Simulation summary

Task: estimate the RPBE result for S migration along the Σ9 (221)[1-10] symmetrical tilt grain boundary in fcc Ir (remark: the same calculation in r2SCAN missed its lab check).
Answer: segregation energy from the Ir lattice interior, most stable bulk site as reference (negative = stable segregation) -1.37 eV